First-principles data

According to BEEF-vdW, Ga3AlBP5 (R3m, rhombohedral) has an orientationally averaged effective hole mass (harmonic average) of 0.260 mₑ. At the GLLB-SC level, SeS (P1, triclinic) (+2% biaxial strain in the (001) plane) (remark: doubtful) shows an orientationally averaged effective hole mass (harmonic average) of 0.968 mₑ. At the rSCAN level, KCu2PSe4 (I222) shows an orientationally averaged effective hole mass (harmonic average) of 0.564 mₑ. According to SG4, POF (P2_1, monoclinic) (+3.6% uniaxial strain along [001]) (remark: doubtful: the cell may not be fully relaxed) has an orientationally averaged effective hole mass (harmonic average) of 1.297 mₑ. At the BLYP level, CaTl2MoWO8 (R3m, rhombohedral) shows an orientationally averaged effective hole mass (harmonic average) of 1.341 mₑ. At the r2SCAN meta-GGA level, LuInCr2O8 (P-3m1) shows an orientationally averaged effective hole mass (harmonic average) of 1.413 mₑ, a G_H of 16.95 GPa, a Hill Young's modulus E_H of 42.39 GPa, a c11 of 83.87 GPa and a c12 of 37.35 GPa. At the r2SCAN meta-GGA level, CuNbO3 (R-3, rhombohedral) (remark: doubtful) shows an orientationally averaged effective hole mass (harmonic average) of 4.703 mₑ. At the rev-vdW-DF2 level, SnPt2S4Se2 (P3m1, trigonal) (-0.75% biaxial strain in the (0001) plane) shows an orientationally averaged effective hole mass (harmonic average) of 0.971 mₑ, a strain-induced change in total energy of 1.244 meV atom⁻¹ and a direction-averaged in-plane stress σ_ip (positive for tension) of -1.279 GPa. At the GGA-PBEsol level, ZrGeO4 (I4_1/a, tetragonal) (-1.5% biaxial strain in the (001) plane) (remark: doubtful) shows an orientationally averaged effective hole mass (harmonic average) of 1.445 mₑ. At the GGA-PBEsol level, YAgSe2 (C2/m, monoclinic) shows an orientationally averaged effective hole mass (harmonic average) of 0.323 mₑ. According to r2SCAN+D3(BJ), C9H5N (P-1, triclinic) (remark: doubtful) has an orientationally averaged effective hole mass (harmonic average) of 3.209 mₑ. At the GGA-PBEsol level, VPO5 (P4_2/mbc, tetragonal) (+1% uniaxial strain along [001]) shows an orientationally averaged effective hole mass (harmonic average) of 4.089 mₑ, a strain-induced change in total energy of 0.673 meV atom⁻¹ and a uniaxial normal stress (compression negative) of 1.659 GPa. According to r2SCAN meta-GGA, WTeO6 (P3, trigonal) (remark: doubtful: two programs disagree under PBEsol) has an orientationally averaged effective hole mass (harmonic average) of 4.965 mₑ. According to r2SCAN+SOC, ZrFe2Ge (Fm-3m, cubic) has an orientationally averaged effective hole mass (harmonic average) of 0.361 mₑ. At the r2SCAN meta-GGA level, Ba2CaTe3 (P-3m1, trigonal) shows an orientationally averaged effective hole mass (harmonic average) of 0.433 mₑ, a G_H of 19.61 GPa, a Hill Young's modulus E_H of 49.21 GPa, a c11 of 56.82 GPa and a c12 of 18.45 GPa. According to r2SCAN+D3(BJ)-ATM, C4H10N2O4 (Pccn, orthorhombic) (+2% biaxial strain in the (010) plane, other dimensions held) (remark: doubtful: the cell isn't fully relaxed) has an orientationally averaged effective hole mass (harmonic average) of 8.057 mₑ, a strain-induced change in total energy of 0.850 meV atom⁻¹ and a direction-averaged in-plane stress σ_ip (positive for tension) of 0.675 GPa.